{"compound": "amorphous phase of Na2Si2O5", "system": "reaction Na-O + HF → Na-F + H-O of one molecule with one Na-O bond, at one 2.2 Å bond picked for a low transition state and for a low product, with the attacked Na bonded to 3 O, and the leaving O to 1 Si and 2 Na at angles of 87° and 145° to the bond, in the product", "method": "r2SCAN+rVV10", "remark": "a learned potential made the glass; other bonds change too; the molecule falls apart with no barrier", "partial charge of the attacked sodium from Bader analysis [e]": 0.89, "Bader charge on the leaving O atom [e]": -1.50, "QTAIM charge of the molecule's F atom [e]": -0.89, "atoms-in-molecules (AIM) net charge of the transferred hydrogen [e]": 0.66}